First-principles data

bare Ir(111), surface Ir atom (bonded to 9 Ir, and to Cl of the adsorbate; level with the adsorbate-free surface's top heavy atom; one of 6 alike) beside the adsorbed product of the step SiH2Cl* → SiH2* + Cl* (earlier: SiH2Cl2 dissociates at its bond to Cl), coverage 0.98 per nm² by r2SCAN on r2SCAN+rVV10 geometries (remark: one H had left the Si atom beforehand, which the equation doesn't show; the product may have lower forms) → net Bader charge of the iridium atom in the ground state 0.06 e, q_Bader(Ir) with the core hole (hole charge included) -0.10 e, max–min spread in initial-state Ir 4f7/2 chemical shifts among like atoms 0.11 eV